| Crystal | Symmetry | System | Functional | Remark | a<sub>iso</sub>(⁹¹Zr) [MHz] |
|---|---|---|---|---|---|
| monoclinic ZrO2 | P21/c | Al on Zr's site next to Y on Zr's site, charge -1, spin 1/2, about C1 symmetry, nucleus: Zr with 7 O at 2.08 to 2.22 Å, 3.2 Å from the atom with the most spin | HSE | this charge is never the stable one; the isotropic part is numerically unsure by about 3 MHz; the isotropic part lacks core polarization | 5.05 |